Simulation summary

Crystal & Symmetry & Functional & Result \\
\hline
Nb1 P1 & I4$_1$md & r2SCAN meta-GGA & luminous transmittance in daylight (10 nm film) 22 %; LSPR quality factor −ε′/ε″ (λ = 633 nm) 0.00; reflectance at 633 nm 51 %; reflectance difference between polarizations at 633 nm 1 points; mean imaginary relative permittivity ε″ due to interband transitions in the 800–2500 nm range 27.3; mean absorption cross section per unit volume of a small sphere in water at wavelengths from 700 to 1350 nm 3.9 μm² per μm³ \\
Ag2 Cd1 Ge1 O4 & I$\bar{4}$ & r2SCAN meta-GGA & luminous transmittance in daylight (10 nm film) 83 %; LSPR quality factor −ε′/ε″ (λ = 633 nm) 0.00; reflectance at 633 nm 17 %; reflectance difference between polarizations at 633 nm 0 points; CIELAB a* − b* 1.0 \\